Compound & Symmetry & System & Theory & Remark & Result & experiment \\
\hline
CaCuPtGe$_{2}$ & I$\bar{4}$m2, #119 & neutral Pt-on-Ge antisite, 25-atom supercell, referenced to the pure elements & DFT-PBEsol & - & formation energy E$_{f}$ 0.3 eV & - \\
Cd7ZnSeTe7 & R3m & neutral Te vacancy (site 6 of 7), 48-atom cell & DFT-PBEsol & - & calculated maximum bandgap in the neighbourhood of the Fermi energy 0.729 eV; calculated gap between the highest occupied and lowest unoccupied levels 0.729 eV & - \\
Pd$_{13}$In$_{3}$ & Amm2, #38 & neutral missing Pd atom (site 5 of 7), 32-atom cell, Pd-rich growth conditions & DFT-PBEsol & - & formation energy E$_{f}$ 1.4 eV & - \\
Li4RuH6 & R-3c & neutral Li vacancy (8-fold site), 44-atom cell & r2SCAN+rVV10 & - & net spin magnetisation per cell 1 μB; maximum site-projected spin moment 0.264 μB & - \\
Pt$_{2}$Si & I4/mmm, #139 & - & r2SCAN+rVV10 & - & average DOS within approximately ±0.4 eV of the Fermi level 0.254 states/eV per atom & - \\
A15 Mo & - & (001)-oriented surface, film thickness 8.1 Å & MS0 & - & work function 4.2 eV & Mo (Im-3m): work function 4.5 eV (single crystal, (001) face, thermionic emission) \\
Be$_{12}$Ti & C2/m, #12 & neutral missing Be atom (10-fold site), 26-atom supercell & DFT (r2SCAN) & - & mean radial displacement of the defect's first coordination shell (positive outward) -0.018 Å; maximum displacement of a host atom from its unrelaxed position 0.078 Å & - \\
RhPd4Ni4 & I4/mmm & (100) surface, 7.9 Å film & r2SCAN+rVV10 & - & work function 4.6 eV & - \\
RhZnSn & F$\bar{4}$3m, #216 & Ni on the Zn site, substituted fraction x = 1/8 & DFT-PBEsol & - & average DOS within approximately ±0.4 eV of the Fermi level 0.528 states/eV per atom & - \\
Li$_{2}$AgVS$_{3}$Se & Cm, #8 & - & hybrid DFT (HSE06) & - & lowest photon energy hν with α ≥ 10 μm⁻¹ 2.795 eV; power reflection coefficient at 589 nm 16.22 %; refractive index at 589 nm 2.349; extinction coefficient at 589 nm 0.000; refractive index at 193 nm 1.466; extinction coefficient at 193 nm 1.148 & - \\
Cr$_{8}$Ru$_{5}$ & R$\bar{3}$m, #166 & (10$\bar{1}$1)-oriented surface, film thickness 7.9 Å & mBEEF & - & work function 4.4 eV & - \\
MoPt5 & Cmmm & (010) surface, 17.7 Å film & mBEEF & - & calculated band-gap energy 0.0 eV & - \\
CuAl7 & Fm-3m & - & DFT (r2SCAN) & - & average DOS within approximately ±0.4 eV of the Fermi level 0.344 states/eV per atom & - \\
Rh$_{2}$Pd$_{13}$ & P$\bar{1}$, #2 & (001)-oriented surface, film thickness 7.6 Å & HISS & doubtful: it includes the strain energy of another functional's geometry & specific surface energy 1.8 J m⁻² & - \\
In$_{2}$Ga$_{4}$Te$_{3}$Se$_{3}$ & Cm, #8 & freestanding sheet, 1 monolayer & DFT (LDA) & doubtful & CBM depth below vacuum 4.2 eV & - \\
Hf$_{4}$Ti$_{3}$C$_{2}$N$_{5}$ & R3m, #160 & Bi on the Hf site (site 2 of 4), with 25% bismuth & DFT (r2SCAN) & - & average DOS within approximately ±0.4 eV of the Fermi level 0.245 states/eV per atom & - \\